First-principles data

Within DFT-LDA, LiNbIrAl (P4/nmm) is found to have a density of states within about 0.4 eV of the Fermi level of 0.444 states/eV per atom.
Within r2SCAN meta-GGA, ordered AgAsSe0.5S2.5 (Cm) (at 3 GPa) is found to have a volume of 21.2 Å³ per atom.
Ta3WB4 (P-1) was studied in GGA-PBEsol, where its formation energy equals -0.77 eV per atom.
Within SOGGA11, chalcopyrite AgGaS2 (I-42d) (+2% uniaxial strain along [100]) is found to have a calculated smallest direct gap of 1.425 eV. Measurements on unstrained AgGaS2 (I-42d) find a band gap of 2.73 eV.
ordered LaPd2Sn1.5Si0.5 (P-4m2) was studied in r2SCAN meta-GGA, where its density of states within about 0.2 eV of the Fermi level equals 0.504 states/eV per atom.
Cs2AgBiCl6 double perovskite (Fm-3m) (-1.5% biaxial strain in the (001) plane) was studied in GLLB-SC, where its electron effective mass equals 0.37 electron masses.
La2NiAs (Pnma) was studied in GGA-PBEsol, where its calculated band gap equals 0.00 eV.
Within HSE06 hybrid DFT, SrGeH6 (Fm-3m) is found to have a density of 2.113 g/cm³, a mean distance to the nearest neighbour of 1.752 Å, a lattice constant a of 8.055 Å and a mean distance from the H site to its first shell of neighbours of 1.664 Å.